DFT-r2SCAN run on LiSmW₂O₈ (I4̄, no. 82) finished: crystallographic density D_x = 7.14 g/cm3, energy above the convex hull of competing phases = 17 meV per atom